DFT results

Formula	System	Theory	Remark	Bader charge of Al (ground state) [e]	Bader charge of Al (with the core hole, counting its charge) [e]
(0001) surface of AlN with three fluorine atoms for every four outermost aluminum atoms	surface Al atom (bonded to 3 N, and to O of the adsorbate; 1.8 Å below the adsorbate-free surface's top heavy atom; Al-N 1.86 to 1.88 Å, Al-adsorbate O 1.93 Å) beside intact adsorbed acetylacetone (enol), 1.00 nm⁻² coverage	r²SCAN on r²SCAN+rVV10 geometries	the slab has an unscreened polarization field; a bond of the surface opens	2.42	2.73
bare (0001) surface of α-Al2O3	surface Al atom (bonded to 3 O, and to Co of the adsorbate; 0.4 Å above the adsorbate-free surface's top heavy atom) beside the adsorbed product of the step CCTBA → CO* + C11H10Co2O5* (CCTBA dissociates at its Co-C bond), 0.73 nm⁻² coverage	r²SCAN on r²SCAN+rVV10 geometries	the product may have lower forms	2.43	2.53